Calculated properties

inward diffusion of P at γ-TiAl(110) terminated by Al, indices of the four-atom cell, 1.5 P atoms/nm², from its most stable site up to 2.15 Å deep to that 2.15 to 5 Å deep by BEEF-vdW on rescaled rev-vdW-DF2 geometries (remark: not checked against measurements; a whole plane shifted sideways, so it may depend on the slab's size; not the effective barrier, as the route passes a lower minimum that would trap the atom) → energy of the saddle point relative to the starting site (without zero-point energy) 2.19 eV
Cl diffusing outward at the Si-terminated (112) surface of WSi2 (tetragonal), 1.2 Cl nm⁻², emergence from the most stable subsurface site (2.15–4.3 Å deep) to the most stable surface site by BEEF-vdW on rescaled rev-vdW-DF2 geometries (remark: not checked against measurements; metastable, as a structure with a displaced host atom lies lower; the saddle leads to a state with a displaced host atom; not the effective barrier, as the route passes a lower minimum that would trap the atom) → energy of the saddle point relative to the starting site (without zero-point energy) 0.19 eV
outward diffusion of Cl at the Mo(111) surface, 1.9 Cl atoms/nm², from its most stable site 2.15 to 4.3 Å deep to that on the surface by BEEF-vdW on rescaled rev-vdW-DF2 geometries (remark: not checked against measurements; the saddle leads to a state with a displaced host atom; not the effective barrier, as the route passes a lower minimum that would trap the atom) → energy of the saddle point relative to the starting site (without zero-point energy) 0.36 eV
P diffusion from below toward the Si-terminated (111) facet of C54 TiSi2, axes a < b < c, 1.5 P atoms/nm², from its most stable site 2.15 to 4.3 Å deep to that up to 2.15 Å deep by RPBE on rescaled rev-vdW-DF2 geometries (remark: not checked against measurements; the clean surface is partly reconstructed; metastable, as a structure with a displaced host atom lies over 1 eV lower; the saddle leads to a state with a displaced host atom; not the effective barrier, as the route passes a lower minimum that would trap the atom) → energy of the saddle point relative to the starting site (without zero-point energy) 0.03 eV
Cl out-diffusion at the Al/Ru-terminated RuAl(110) surface, 1.3 Cl nm⁻², emergence from the most stable subsurface site (2.15–4.3 Å deep) to the most stable surface site by rev-vdW-DF2 (remark: not checked against measurements; metastable, as a structure with a displaced host atom lies lower; the saddle leads to a state with a displaced host atom; not the effective barrier, as the route passes a lower minimum that would trap the atom) → energy of the saddle point relative to the starting site (without zero-point energy) 0.31 eV
Cl penetration into CoSi2(110) (Co/Si termination), chlorine at 1.2 atoms per nm², moving from its lowest energy minimum at depths up to 2.15 Å to its lowest at depths of 2.15 to 4.3 Å by rev-vdW-DF2 (remark: not checked against measurements; metastable, as a structure with a displaced host atom lies over 1 eV lower; a lower route may have been missed; the saddle leads to a state with a displaced host atom; not the effective barrier, as the route passes a lower minimum that would trap the atom) → energy of the saddle point relative to the starting site (without zero-point energy) 0.01 eV